Formula  Space group  Functional  Formation energy [eV/atom]
SrBi2O4  No. 12  HSE06+D3(BJ)  -1.75
LiLaAg2  R-3m  PET-OMAD-S (machine-learned potential)  -0.15